Within PBEsol on HSE06 geometries, Cu on Zn's site next to a vacancy of O in wurtzite ZnO (P63mc) (charge 0, spin 1/2, about Cs symmetry, nucleus: Zn with 3 O at 2.00 to 2.01 Å, 2.99 Å from the atom with the most spin) (remark: this charge is never the stable one; not a gapped ground state in this method; the isotropic part lacks core polarization) is found to have an isotropic hyperfine coupling constant of ⁶⁷Zn of 30.0 MHz and a Zn-67 anisotropic HFCC A$_{dip}$ (A∥ = A$_{iso}$ + 2A_dip) of 2.15 MHz.

Within LC-ωPBE-D3(BJ)/SMD//B3LYP-D4, the H$_3$PO$_4$-facilitated splitting of the Si–N linkage of Si(OH)$_3$-NHSi(NH$_2$)$_3$ (a molecular model of silicon nitride) by water in aqueous media (3 extra explicit H2O, [etchant] = 1 M, associative pathway) (remark: this method missed its lab check) is found to have a Gibbs energy change ΔG for forming the prereaction complex from the separated reactants at 25 °C of -29.1 kJ/mol, a first transition-state free energy referenced to the reactants at infinite separation (silicon–oxygen bond formation, 25 °C) of 22.2 kJ/mol, a free energy of intermediate 1 (adduct) at 25 °C with respect to the separated reactants of 16.2 kJ/mol, a Gibbs free energy of the second intermediate (adduct) relative to the separated reactants at 25 °C of 29.7 kJ/mol, a ΔG(TS3, H transfer) vs. separated reactants at 25 °C of 31.4 kJ/mol and a Gibbs free energy of the third intermediate (adduct) relative to the separated reactants at 25 °C of 7.5 kJ/mol.

An ordered monolayer of the carboxylic acid C7H5F9O2 (R-COOH → RCOO* + ½ H2, R = 1H,1H,2H,2H-perfluorohexyl) on bare Al(111) (3.63 molecules per nm², 1 per cell) was studied in optB88-vdW on rev-vdW-DF2 geometries (remark: not checked against measurements; noisy by about 0.05 eV), where its φ (uncoated substrate) equals 4.22 eV.

Within transition-state theory on HSE06-D3(BJ)//r2SCAN+rVV10, the reaction N-H* + ZnEt2 → N-ZnEt* + C2H6 (first ligand exchange) on aminated monoclinic HfO2(001), with 3.8 bridging NH2 and 3.8 bridging OH per nm² (periodic cell with a 1.06 nm² cross section) (remark: r2SCAN+rVV10 missed its lab check on barriers) is found to have a log10 of the pseudo-first-order rate constant (s⁻¹) for reaction of a free site with the gas at 1 Torr and 200 °C of -1.6, a log10 of the pseudo-first-order rate constant (s⁻¹) for reaction of a free site with the gas at 1 Torr and 300 °C of -1.1, a log10 of the pseudo-first-order rate constant (s⁻¹) for reaction of a free site with the gas at 1 Torr and 400 °C of -0.7, a base-10 log of the elementary-step rate constant, in s⁻¹, from the adsorbed initial state at 100 °C of -4.7, a base-10 log of the elementary-step rate constant, in s⁻¹, from the adsorbed initial state at 200 °C of -0.8 and a base-10 log of the elementary-step rate constant, in s⁻¹, from the adsorbed initial state at 300 °C of 1.7.

An N atom (in C8H17N2Ni; bonded to 2 C and Ni; accepting an H bond from O; one of 2 alike) of the adsorbed product of the step O-H* + Ni(iPr-amd)2 → O-Ni(iPr-amd)* + HiPr-amd (iPr-amd = N,N'-diisopropylacetamidinato) on α-cristobalite SiO2(101) with 4.9 single silanols per nm² (coverage 0.61 per nm²) was studied in r2SCAN+rVV10 (remark: the product may have lower forms), where its min. N-C bond distance equals 1.35 Å, its maximum N–C bond length equals 1.47 Å, its bond distance R(N–Ni) equals 2.02 Å, its d(H···A) of the H-bond accepted from O equals 1.80 Å and its height relative to the topmost heavy atom of the surface before adsorption equals 1.8 Å.

The reaction H* + H* → H2(g) (recombinative desorption) at a threefold atom at the trench's edge and the dimer atom that it bears (In-H and As-H) on β2(2×4) reconstruction of otherwise bare InAs(001) (2.96 nm² slab cell) was studied in rev-vdW-DF2//r2SCAN+rVV10 (remark: r2SCAN+rVV10 missed its lab check on barriers), where its forward reaction barrier, E$_a$,fwd equals 1.35 eV and its energy barrier of the reverse surface reaction, from adsorbed products equals 1.57 eV.

Si–Si bond scission in SiH$_3$-SiH$_3$ (Si cluster model) by aqueous OH⁻ (+1 explicit H2O, [etchant] = 1 M, associative route) was studied in r2SCAN-D4/SMD//B3LYP-D4 (remark: this method missed its lab check; with so few waters the barrier may be far off), where its activation free energy at 25 °C (largest rise from the reactants or any earlier minimum) equals 34.1 kJ/mol and its log10 of the per-bond transition state theory rate in s⁻¹ at 25 °C in 1 M etchant equals 6.8.

Within G0W0@ωB97X-D3(BJ)//ωB97X-D3(BJ), gaseous ZnMe(OPh) (name: methyl(phenoxo)zinc) (remark: not checked against measurements) is found to have an IE of occupied level 2, numbered from the top with degenerate levels merged of 9.0 eV, an IE of occupied level 3, numbered from the top with degenerate levels merged of 10.5 eV, an IE of occupied level 4, numbered from the top with degenerate levels merged of 11.4 eV, an IE of occupied level 5, numbered from the top with degenerate levels merged of 12.4 eV, an IE of occupied level 6, numbered from the top with degenerate levels merged of 13.6 eV and an IE of occupied level 7, numbered from the top with degenerate levels merged of 13.8 eV.